Calculated properties

bare Si(111)-(2×2) surface with adatoms, reaction GeH3SiH3(g) → GeH2SiH3* + H* (dissociative adsorption; GeH2SiH3 goes to the Si adatom and H to the Si rest atom) at an adatom and the nearest rest atom (bare Si and bare Si), surface supercell of 1.54 nm²
functional: r2SCAN+rVV10
zero-point correction to the activation barrier (from the adsorbed state): -0.13 eV
zero-point correction to the transition-state energy (relative to the separated reactants): -0.12 eV
zero-point correction to the adsorption energy before reaction: 0.01 eV
zero-point correction to the reaction energy (from the separated reactants to the product): 0.05 eV

α-cristobalite SiO2(101) with 4.9 single Si-OH groups per nm², reaction O-Co(C5H5)* + H2O2 → O-Co(OOH)* + CpH (co-reactant's ligand exchange; following O-H* + CoCp2 → O-Co(C5H5)* + CpH; the grafted Co is bonded to one O and one OH of the surface), surface supercell of 1.63 nm²
functional: r2SCAN+rVV10
remark: the reference surface isn't in its lowest form; the reference surface relaxed to a lower form; the surface rearranged as it relaxed
zero-point correction to the activation barrier (from the adsorbed state): -0.19 eV
zero-point correction to the transition-state energy (relative to the separated reactants): -0.08 eV
zero-point correction to the adsorption energy before reaction: 0.11 eV
zero-point correction to the reaction energy (from the separated reactants to the separated products): -0.01 eV

H-capped Ge(111) surface, one H per top-layer Ge atom, reaction Ge-H* + Si2Cl6 → Ge-Si(SiCl3)Cl2* + HCl (ligand exchange on a hydrogen-ended surface; SiCl3 = trichlorosilyl), surface supercell of 1.25 nm²
functional: r2SCAN+rVV10
zero-point correction to the activation barrier (from the adsorbed state): -0.08 eV
zero-point correction to the transition-state energy (relative to the separated reactants): -0.07 eV
zero-point correction to the adsorption energy before reaction: 0.01 eV
zero-point correction to the reaction energy (from the separated reactants to the separated products): -0.04 eV

amorphous Al2O3 (bare surface), etch step CH2F2(g) → CH2F (on 1 Al and 1 O) + F (on 1 Al) (CH2F2 breaking its C-F bond), in-plane cell area of 1.11 nm²
functional: r2SCAN+rVV10
remark: one patch of a glass that a learned potential made
zero-point correction to the activation barrier (from the adsorbed state): -0.07 eV
zero-point correction to the transition-state energy (relative to the separated reactants): -0.03 eV
zero-point correction to the adsorption energy before reaction: 0.04 eV
zero-point correction to the reaction energy (from the separated reactants to the product): 0.05 eV